Computed values

Within r²SCAN+D3(BJ)-ATM, Ag<sub>5</sub>Ba<sub>2</sub>BiS<sub>6</sub> (#12) is found to have a m<sub>h</sub>* (harmonic average over directions) of 1.183 mₑ.